First-principles data

formula  space group  functional  result
Sc3Br7Cl  Cm  r²SCAN+rVV10  Sc 3d electron count per atom (filled states) 1.6; Br 4p electron count per atom (filled states) 5.4; centre of gravity of the occupied Br 4p states with respect to the Fermi energy -4.58 eV; Cl 3p electron count per atom (filled states) 5.4; centre of gravity of the occupied Cl 3p states with respect to the Fermi energy -6.33 eV
tetragonal Y3IrAu2  P4/mmm, tetragonal  r²SCAN  first-neighbor distance r(Y–Ir) 2.98 Å; first-neighbor distance r(Y–Au) 3.08 Å
tetragonal ordered YPt2Ge0.5Si1.5  P-4m2, tetragonal  r²SCAN  Ge 4p electron count per atom (filled states) 2.9; centre of gravity of the occupied Ge 4p states with respect to the Fermi energy -4.49 eV; Si 3p electron count per atom (filled states) 2.9; centre of gravity of the occupied Si 3p states with respect to the Fermi energy -4.35 eV
Er2CdGe2  P4/mbm  r²SCAN  reflectivity (450 nm) 50 %; reflectivity (550 nm) 49 %; reflectivity (633 nm) 47 %; reflectivity (650 nm) 46 %